Simulation summary

* CsLiZrF6 (P312): SevenNet-0 (machine-learned potential) incompressibility 22 GPa
* BeAl2Te3Se (P1): TASK calculated E_g 2.90 eV